solid Ti(C7H13BN)Cl3, molecular crystal, space group P21, 2 formula units per primitive cell by PBE0-D4//rev-vdW-DF2 (remark: the same calculation in rev-vdW-DF2 missed its lab check on differences between like compounds) → vibrationless sublimation energy Δ$_{sub}$E at 0 K 89.8 kJ/mol, ΔH$_{subl}$ at T = 298 K 85.7 kJ/mol, change in D4 dispersion energy on sublimation (static, gas minus crystal) 86.0 kJ/mol
amorphous In-Ga oxide (In:Ga = 1:5), In atom (bonded to 6 O at 2.05 to 2.54 Å), defect-free, quenched sample 2 by r²SCAN with semicore states (remark: such values missed their lab check, which had only other elements; a learned potential made the glass) → ¹¹⁵In quadrupolar coupling constant C_Q -267 MHz